SnTiS4 (space group No. 156), (0001)-plane biaxial strain: -3% / HSE06+D3(BJ) / calculated electronic band gap: 0.88 eV
CoNiSe2 (space group No. 166) / LDA / D(E) averaged from about 0.2 eV below to about 0.2 eV above E_F: 1.013 states/eV per atom / average Fermi velocity: 1.794 10⁵ m/s / electron spin polarization in an energy window around E_F: -53.05 % / largest on-site spin moment: 0.473 Bohr magnetons
Nb3Ta2C2N3 (space group No. 187) / r²SCAN / density ρ: 10.57 g/cm^3 / mean distance to the closest neighbouring atom: 2.224 angstrom / unit cell dimension a: 2.989 angstrom / lattice constant c: 14.35 angstrom / mean Nb-site bond distance (CN = 6): 2.247 angstrom
Bi2CeAg3 (space group No. 164) / HSE06 / D(E) averaged from about 0.2 eV below to about 0.2 eV above E_F: 0.020 states/eV per atom / electron spin polarization in an energy window around E_F: -11.83 % / largest on-site spin moment: 1.014 Bohr magnetons
RbAsCl3F (space group P1), -4.5% biaxial strain in the (001) plane, other dimensions held / HSE06 / calculated E_g^dir: 4.730 eV
ilmenite-type magnesium titanium trioxide / r²SCAN / G_VRH: 97.23 GPa / Young's modulus (Voigt–Reuss–Hill average): 247.8 GPa / elastic stiffness constant C11: 349.3 GPa / elastic stiffness constant C12: 147.6 GPa / elastic stiffness constant C13: 95.74 GPa / elastic stiffness constant C33: 289.6 GPa
ZnCdMgO3 (space group No. 164) / GGA-PBEsol (remark: without LO-TO splitting) / highest-frequency Γ mode without LO–TO splitting: 587 cm⁻¹
Cu2PdFe (space group No. 99), uniaxial strain ∥ [100]: +2% / WC / net magnetization: 0.78 μ_B/atom
Zn3RuFe2 (space group No. 123) / AM05 / net magnetization: 0.87 μ_B/atom
CuGe2As3 (space group No. 8) / GGA-PBEsol / volume: 21.9 Å3/atom
Pd2Nb (space group No. 71) / r²SCAN / D(E) averaged from about 0.2 eV below to about 0.2 eV above E_F: 0.596 states/eV per atom / average Fermi velocity: 5.673 10⁵ m/s / G_VRH: 80.52 GPa / Young's modulus (Voigt–Reuss–Hill average): 214.5 GPa / VRH Poisson's ratio: 0.332 / v_L (polycrystal): 5.433 km s⁻¹
In3GaAlP5 (space group Imm2) / HLE17 / calculated E_g^dir: 1.473 eV
Ca3Cd2Sb4 (space group C2/m) / PET-OMat-S (machine-learned potential) / compression modulus: 34 GPa
HfAg2LiNaS4 (space group No. 111), (001)-plane biaxial strain: +1% / GGA-PBEsol / volume: 24.3 Å3/atom
AcAg2BS4 (space group I222), -2.4% uniaxial strain along [100] / HSE06 (remark: doubtful) / strain energy: 2.919 meV/atom / uniaxial stress σ (positive in tension): -1.919 GPa
Pd3Si (space group No. 221), in the Ni3Si lattice / GGA-PBEsol / min. optical phonon freq. at Γ (imag. as negative): 236.7 cm⁻¹